Crystal  System  Method  Remark  Result
bare GaN(10-10)  ordered monolayer of the thiol C12H26S (R-SH → RS* + H*, R = dodecyl, H* on a surface anion), 2.43 molecules per nm², 2 per cell  rev-vdW-DF2  this kind of calculation missed its lab check; such changes were mostly too negative  ΔWF upon coating (vacuum-level offset, band bending not included) -0.36 eV
pristine m-HfO2(001)  ordered monolayer of the phosphonic acid C2H7O3P (R-PO(OH)2 → RPO3H* + H*, R = ethyl, H* on a surface anion), packing density 3.79 molecules/nm², 1 per supercell  optB88-vdW on rev-vdW-DF2 geometries  this kind of calculation missed its lab check; such changes were mostly too negative  ΔWF upon coating (vacuum-level offset, band bending not included) -1.64 eV
clean Cu(111)  ordered monolayer of the alcohol C12H26O (R-OH → RO* + ½ H2, R = dodecyl), packing density 4.55 molecules/nm², 1 per supercell  r2SCAN+rVV10 on rev-vdW-DF2 geometries  this kind of calculation missed its lab check; such changes were mostly too negative  Φ_coated − Φ_uncoated -1.66 eV
clean W(110)  ordered monolayer of the phosphonic acid C11H25O4P (R-PO(OH)2 → RPO3H* + ½ H2, R = 11-hydroxyundecyl), packing density 4.04 molecules/nm², 2 per supercell  r2SCAN+rVV10 on rev-vdW-DF2 geometries  this kind of calculation missed its lab check; such changes were mostly too negative  Φ_coated − Φ_uncoated -3.21 eV
TiO2(101) (anatase, clean surface)  ordered monolayer of the thiol C8H18S (R-SH → RS* + H*, R = octyl, H* on a surface anion), packing density 2.58 molecules/nm², 1 per supercell  optB88-vdW on rev-vdW-DF2 geometries  this kind of calculation missed its lab check; such changes were mostly too negative; protons moved, so the layer isn't quite the equation's product  ΔWF upon coating (vacuum-level offset, band bending not included) -1.30 eV
hydroxylated α-Al2O3(0001), with 15.3 bridging OH per nm²  ordered monolayer of the silanetriol C6H8O3Si (O-H* + R-Si(OH)3 → O-Si(OH)2R* + H2O, R = phenyl), 5.11 molecules per nm², 2 per cell  optB88-vdW on rev-vdW-DF2 geometries  this kind of calculation missed its lab check; such changes were mostly too negative; the silanes aren't cross-linked  ΔWF upon coating (vacuum-level offset, band bending not included) 1.15 eV
bare (10-10)-oriented AlN surface  ordered monolayer of the thiol C12H26S (R-SH → RS* + H*, R = dodecyl, H* on a surface anion), packing density 3.24 molecules/nm², 1 per supercell  rev-vdW-DF2  this kind of calculation missed its lab check; such changes were mostly too negative  ΔWF upon coating (vacuum-level offset, band bending not included) -0.89 eV
bare Cu2O(111)  ordered monolayer of the thiol C2H6S (R-SH → RS* + H*, R = ethyl, H* on a surface anion), 3.23 molecules per nm², 1 per cell  optB88-vdW on rev-vdW-DF2 geometries  this kind of calculation missed its lab check; such changes were mostly too negative; a non-stoichiometric surface may be more stable; includes a rearrangement of the surface  ΔWF upon coating (vacuum-level offset, band bending not included) -0.81 eV
clean Au(111)  ordered monolayer of the thiol C12H26S (R-SH → RS* + ½ H2, R = dodecyl), packing density 3.92 molecules/nm², 2 per supercell  optB88-vdW on rev-vdW-DF2 geometries  this kind of calculation missed its lab check; without the metal adatoms that real thiolates bind; such changes were mostly too negative; noisy by about 0.05 eV; without the herringbone reconstruction  Φ_coated − Φ_uncoated -1.39 eV
bare Mo(110)  ordered monolayer of the carboxylic acid C7H6O2 (R-COOH → RCOO* + ½ H2, R = phenyl), 4.09 molecules per nm², 2 per cell  r2SCAN+rVV10 on rev-vdW-DF2 geometries  this kind of calculation missed its lab check; such changes were mostly too negative; a carboxylate has bent over, and binds through its carbon too  Φ_coated − Φ_uncoated -0.95 eV
clean Co(0001)  ordered monolayer of the alkyne C14H26 (R-C≡CH → RCC* + ½ H2, R = dodecyl), packing density 4.76 molecules/nm², 1 per supercell  rev-vdW-DF2  this kind of calculation missed its lab check; such changes were mostly too negative  Φ_coated − Φ_uncoated -1.40 eV
α-cristobalite SiO2(101) with 4.9 single silanols per nm²  ordered monolayer of the silanetriol C4H12O3Si (O-H* + R-Si(OH)3 → O-Si(OH)2R* + H2O, R = butyl), 2.45 molecules per nm², 1 per cell  rev-vdW-DF2  this kind of calculation missed its lab check; such changes were mostly too negative; the silanes aren't cross-linked  ΔWF upon coating (vacuum-level offset, band bending not included) -0.03 eV